Within vdW-DF2, Ba2RhPdGa intermetallic (space group P4/nmm) (remark: doubtful) is found to have a DOS within ~0.2 eV of E_F of 0.400 states/eV per atom. Within r²SCAN, Al2AsIn4N5 (space group Cm) is found to have a DOS within ~0.4 eV of E_F of 0.065 states/eV per atom.